Task: estimate the r²SCAN result for the Mg 2p core level of La3MgIr2 in Ibam (reference: magnesium, in space group 194).
Answer: binding energy EB (EF = 0) 49.20 eV, XPS chemical shift -0.30 eV, core-level shift excluding final-state screening -0.44 eV and screening contribution to the core-level shift 0.14 eV